tetragonal Nb$_5$Cu$_4$Si$_4$ (space group I4/m, No. 87) / DFT (r2SCAN) / formation enthalpy: -0.55 eV/atom
LuMoO4 (space group I41/a) / DFT (r2SCAN) / formation enthalpy: -2.87 eV/atom
hexagonal Zr$_6$IrSb$_2$ (space group P-62m, No. 189) / DFT (r2SCAN) / formation enthalpy: -0.79 eV/atom
monoclinic Co$_3$PtTe$_8$ (space group C2/m, No. 12) / r2SCAN+rVV10 / formation enthalpy: -0.23 eV/atom
trigonal barium cadmium tantalate (space group P-3m1, No. 164) / DFT (r2SCAN) / formation enthalpy: -3.07 eV/atom
ZnFe2Cl8 (space group C2/m) / r2SCAN+U+rVV10 / formation enthalpy: -1.09 eV/atom
rhombohedral Cr$_6$Re$_7$ (space group R-3m, No. 166) / DFT (r2SCAN) / formation enthalpy: 0.09 eV/atom
LaHg2 (space group P6/mmm) / rev-vdW-DF2 / formation enthalpy: -0.54 eV/atom